Compound & Case & Method & Remark & Energy of formation from the perovskites, 0.5 SrZrO3 + 0.5 BaZrO3 [meV per formula unit] \\
\hline
SrZrO3–BaZrO3 perovskite superlattice with (111) orientation & alternating layers 1 and 1 cation planes thick, mechanically free & r²SCAN+rVV10 & not checked against measurements & 66.0 \\